DFT results

Calculations on WNi8 (I4/mmm) (-1.2% uniaxial strain along [100]) with DFT (PBEsol) yield a mean atomic volume of 10.8 A^3/atom.
With PET-MAD-S 1.6 (machine-learned potential), we obtain for Sc<sub>2</sub>Pd<sub>3</sub>Au<sub>4</sub> (C2/m) a mean atomic volume of 17.0 A^3/atom.
Calculations on Ga<sub>3</sub>Se<sub>2</sub>S (P3m1) with DFT-LDA yield a mean atomic volume of 22.6 A^3/atom.
Calculations on CaInCl<sub>3</sub> (R3m) with HSE06 hybrid DFT yield a mean atomic volume of 32.3 A^3/atom.
With HSE06+D3, we obtain for SiH<sub>4</sub> (I-43m) a calculated minimum vertical band gap of 8.345 eV, an elastic stiffness constant C<sub>11</sub> of 3.23 GPa, an elastic stiffness constant C<sub>12</sub> of 3.31 GPa and an elastic stiffness constant C<sub>44</sub> of 3.71 GPa.
With r2SCAN meta-GGA, we obtain for ZnRhF6 (P-3) a mass per unit volume of 4.880 g cm⁻³, an average nearest-neighbor distance ⟨d<sub>NN</sub>⟩ of 1.921 angstrom, a length of lattice vector a of 4.972 angstrom and a cell length c of 13.46 angstrom.
With r2SCAN meta-GGA, we obtain for VGe<sub>2</sub> (P6<sub>2</sub>22) (+2% biaxial strain in the (0001) plane) a mean atomic volume of 14.9 A^3/atom.
Calculations on AuVF6 (R-3) with r2SCAN meta-GGA (remark: doubtful: two programs disagree under PBEsol) yield an average Au-site bond length (6 nearest neighbors) of 2.375 angstrom.
Calculations on ordered Sn<sub>0.8</sub>Ge<sub>0.2</sub>S<sub>0.8</sub>Se<sub>0.2</sub> (R3m) with N12 yield a heat of formation of -0.32 eV per atom.
Calculations on Sc<sub>2</sub>MnCdC (P4/mmm) (on the lattice of Sc2MnAuC) with HSE03 yield a spin polarisation near the Fermi level of 15.52 % and a highest spin magnetic moment among all atomic sites of 3.184 μ_B.
Calculations on NiAg<sub>6</sub> (R-3m) with PET-OMat-S (machine-learned potential) yield a mean atomic volume of 16.8 A^3/atom.
Calculations on Sr<sub>4</sub>Pb<sub>3</sub>O<sub>10</sub> (I4/mmm) with SevenNet-0 (machine-learned potential) (remark: without LO-TO splitting) yield a highest phonon wavenumber at q = 0 (without LO–TO splitting) of 576 cm-1.